Calculated properties

We ran DFT (r2SCAN) on a F interstitial defect (Fᵢ) in ZrB₂ in #191 (ground-state configuration, F adjacent to 3 Zr and 8 B) and found that its shortest F-Zr interatomic distance is 2.00 angstrom, its shortest F-B interatomic distance is 2.05 angstrom and its separation of the fluorine atom from the closest ideal F-neighboring boron lattice site is 1.78 angstrom.